DFT results

According to r²SCAN molecular dynamics, the recoil ejection of Al from the surface of bare Al(110) (kick along the outward normal to the Al atom, which has 7 Al-Al bonds to the surface and is outermost, 0.90 nm² cell at 0 K, one trajectory after a recoil of 4.102 eV) has a maximum restoring force F_max on Al of 1.20 eV/Å, an Al height change z − z_0 at the peak restoring force of 0.70 Å, an outgoing angle θ_out measured from the normal as the Al gets clear of the surface of 0 deg, an in-plane kinetic energy of Al on leaving the surface of 0.00 eV, a slab kinetic energy at the moment of Al escape of 0.06 eV and a greatest atomic displacement in the substrate at the instant the recoiling Al escapes of 0.23 Å.